Computed values

crystal; space group; system; method; remark; result; measured
Rh5Ge3; Pbam; (100) surface, 10.8 Å film; PBEsol; -; computed bandgap 0.00 eV; bulk Rh5Ge3 (Pbam): band gap = 0 eV (a metal, no gap)
hexagonal Nb4AgSnC2; P-6m2, #187; -; PBEsol; -; density of states N(E) averaged over approximately E_F ± 0.4 eV 0.533 states/eV per atom; -
rhombohedral LaW8C9; R3m, #160; distant pair; HSE06; doubtful: it includes the strain energy of another functional's geometry; pairwise interaction energy ΔE_int (positive = repulsive) -1.149 eV; -
trigonal PtAu2; P-3m1, #164; (11-20)-oriented surface, d_slab = 7.1 Å; PBEsol; -; density of states N(E) averaged over approximately E_F ± 0.2 eV 0.562 states/eV per atom; -
rock-salt ZnO; Fm-3m; Cd substituting for Zn, 1 in 16; PBEsol; -; substitutional energy 1.03 eV; -
CaCo4In6; I-42m; (100) surface, 9.9 Å film; r2SCAN; -; "density of states N(E) averaged over approximately E_F ± 0.2 eV 0.493 states/eV per atom; spin polarization around the Fermi energy 4.33 %; maximum local spin moment 1.929 Bohr magnetons"; -
ScVO3; R-3; (11-20) surface, 10.3 Å film; HISS; doubtful: this k-mesh is coarse for a metal; valence band maximum below the vacuum level 4.61 eV; -
L12 Ni3Fe; Pm-3m; -; HSEsol; -; "density of states N(E) averaged over approximately E_F ± 0.4 eV 0.277 states/eV per atom; spin polarization around the Fermi energy -17.00 %; maximum local spin moment 3.515 Bohr magnetons"; ordered moment = 2.97 μB (Cu3Au type (L1_2), for Fe, 298 K, neutron diffraction and magnetization)
SrAl2Te4; P4/nbm; -; TASK; -; conduction-band effective mass 0.32 mₑ; -
orthorhombic Zn3STe2; Imm2, #44; (100)-oriented surface, d_slab = 12.4 Å; PBEsol; -; computed bandgap 1.85 eV; -
monoclinic BaAs3; C2/m, #12; -; TPSS; doubtful: it includes the strain energy of another functional's geometry; heat of formation -0.68 eV atom⁻¹; -
Sc2Ag2Al; Cmmm; (110) surface, 8.4 Å film; vdW-DF3-opt1; -; computed bandgap 0.00 eV; -
orthorhombic PbO2; Pnma, #62; substitutional zirconium on the lead site (Zr_Pb), sublattice concentration 1/8; HSE12s; doubtful: the average over energy may be far from the value at the Fermi level itself, and can even change the other way; density of states N(E) averaged over approximately E_F ± 0.4 eV 0.008 states/eV per atom; -
monoclinic BiSbS4; Cm, #8; -; r2SCAN+D3(BJ); -; formation energy referenced to the C2/m phases of BiS2 and SbS2 3.890 meV/atom; -
orthorhombic FeCo2Ni5; Cmmm, #65; -; PBEsol; -; "density of states N(E) averaged over approximately E_F ± 0.4 eV 1.189 states/eV per atom; spin polarization around the Fermi energy -62.79 %; modulus of rigidity (Hill average) 111.3 GPa; VRH Young's modulus 287.6 GPa; frequency of the highest optical mode at Γ in the computed cell 287.7 cm-1; maximum local spin moment 2.631 Bohr magnetons"; -
monoclinic In3Al2AsSb4; C2, #5; (100)-oriented surface, d_slab = 19.8 Å; LDA; doubtful: it includes the strain energy of another functional's geometry; γ_surf 0.77 J m⁻²; -